First-principles data

According to PBE0-D3(BJ)/SMD//B3LYP-D4, aqueous Al-Sb scission with HCl as the etching species (AlCl₂(H₂O)-SbH₂ cluster for AlSb) (direct reaction with 1 M pre-associated etchant without forming an adduct, 3 extra explicit solvent waters) (remark: this method missed its lab check; the change with temperature is unreliable; the metal has fewer neighbors than in many solids, so may react far more easily than its film; the metal may hold too few waters; ωB97M-V's barriers on metals are below measured ones) has a log10(k_Eyring/s⁻¹) per bond at 80 °C with 1 mol/L pre-associated etchant of 4.1.
According to LC-ωPBE-D3(BJ)/SMD//B3LYP-D4, the aqueous oxidation of the Si-P bond of Si(OH)3-PH2 (a cluster model of phosphorus-doped silicon) by HO2⁻ (microsolvated by 3 additional H2O, c(etchant) = 1 mol/L, oxidation in multiple steps) (remark: this method missed its lab check; the change with temperature is unreliable) has a lg(k/s⁻¹) per bond from Eyring theory at 80 °C and c(etchant) = 1 mol/L of 0.5.